Calculations on one Ca atom on free-standing monolayer 1H-WS2 with O in place of one S of the upper face (where it lands from below) with r²SCAN+rVV10 (remark: the spin state depends on the k-mesh) yield a Hirshfeld magnetic moment of Ca of 0.67 μ_B and a total magnetic moment of 0.0 μ_B.